DFT results

- C9H5N [P-1]: PBEsol+D3 electron effective mass m* 1.42 m_e
- Cr2GaC MAX phase [P63/mmc], -3% biaxial strain in the (0001) plane: PBEsol+DMFT largest screened d-shell local moment in the paramagnetic phase 0.311 μB, largest instantaneous d-shell magnetic moment 1.932 μB, mass enhancement factor 1.332
- HfZr2N [Cmc2_1]: GGA-PBEsol V/N 17.3 Å³ per atom
- Fe3CuN [Pm-3m]: WC magnetic moment per atom 1.35 μB/atom
- IrRhNi4Al6 [I4mm]: r²SCAN bulk modulus K 192 GPa
- CeV2 [P6/mmm]: HSE calculated E_gap 0.00 eV
- In3Ga4P6As [R3m]: r²SCAN electron effective mass m* 0.11 m_e
- TaMo2B2 [P4/mbm]: PBEsol+DMFT largest screened d-shell local moment in the paramagnetic phase 0.000 μB, largest instantaneous d-shell magnetic moment 1.707 μB, mass enhancement factor 1.054
- AuGaO2 [P6_3/mmc], lattice fixed to that of AgGaO2: MACE-MPA-0 (machine-learned potential) (remark: without LO-TO splitting) highest optical phonon frequency at Γ 586 1/cm
- MgZrGa6 [Cm]: PET-OMAD-S (machine-learned potential) V/N 16.9 Å³ per atom
- Ta3MnO8 [Cm]: GGA-PBEsol (remark: not the ground state) V/N 13.3 Å³ per atom
- Pb2Si3C2Ge3 [R3m]: MS2 (remark: doubtful: it includes the strain energy of another functional's geometry) enthalpy of formation 0.56 eV per atom
- Zr2SeS [P-3m1]: GGA-PBEsol enthalpy of formation -1.58 eV per atom
- Ca3Cd2As4 [C2/m]: SOGGA DOS near EF (about ±0.2 eV) 0.152 states/eV per atom
- IrSn [R-3m]: GGA-PBEsol enthalpy of formation 0.06 eV per atom
- SrAl2TiO6 [R32], lattice fixed to that of SrAl2ZrO6: r²SCAN average nearest-neighbour interatomic distance 1.921 Å, mean bond length between the Ti site and its 3 nearest neighbours 1.925 Å
- H3GaNF3 [Aem2], +0.75% biaxial strain in the (010) plane: HSE06@PBE calculated smallest valence-to-conduction band gap at the same k-point 7.628 eV
- Sr2Pt4Si3 [I-4m2]: GGA-PBEsol DOS near EF (about ±0.2 eV) 0.564 states/eV per atom
- IrCo5Ni4 [P3m1], P = 7.5 GPa: r²SCAN magnetic moment per atom 1.24 μB/atom
- C12H12S4 [P21/c], at 2 GPa: DD-RSH-CAM calculated E_gap 2.93 eV
- Cd2LaRh [Cmcm], +3% uniaxial strain along [010], other dimensions held: PBEsol+DMFT largest screened d-shell local moment in the paramagnetic phase 0.033 μB, largest instantaneous d-shell magnetic moment 1.091 μB, mass enhancement factor 1.037
- HgSnS [Cmcm], P = 1 GPa: OFR2 DOS near EF (about ±0.2 eV) 0.088 states/eV per atom
- Zr3Co3Zn2Hg [Ama2], Pm ordered phase, 67% dissimilar pairs: MACE-MPA-0 (machine-learned potential) isotropic aggregate VS 2.179 km/s, θD from elastic constants 287.5 K
- C14H18Au2Cl4N2 [C2/m]: rVV10 hole effective mass (harmonic mean over directions) 1.259 m_e
- C10H8Cl2CuI2N2 [P-1], +1% strain applied along the [100] axis: HSE06+D3(BJ) (remark: doubtful) hole effective mass (harmonic mean over directions) 1.576 m_e
- MnFeZn2 [I4/mmm], P = 3 GPa: GGA-PBEsol DOS near EF (about ±0.2 eV) 0.606 states/eV per atom, avg. Fermi velocity vF 4.166 10⁵ m/s, spin polarization around the Fermi energy -35.49 %, GH 74.53 GPa, modulus of elasticity (Hill average) 193.0 GPa, single-crystal elastic constant C11 203.0 GPa
- Kr (krypton) [P6_3/mmc], +2% strain applied along the [1-100] axis: rVV10 lowest zone-centre optic mode frequency (negative when imaginary) 30.48 1/cm
- CrMn2Co [Fm-3m]: WC (remark: doubtful: it includes the strain energy of another functional's geometry) enthalpy of formation 0.12 eV per atom
- CaZn [Pm-3m]: GGA-PBEsol DOS near EF (about ±0.4 eV) 0.675 states/eV per atom
- Sc2Te2Se [Immm]: MACE-MPA-0 (machine-learned potential) enthalpy of formation -1.36 eV per atom
- Mn2Cr3GaS8 [R-3m]: r²SCAN (remark: not the ground state) enthalpy of formation -1.06 eV per atom
- AgMnInTe3 [Cm], uud state: HSE maximum atom-resolved spin moment 4.389 μB, energy relative to the ferromagnetically initialized state -33.61 meV per Mn atom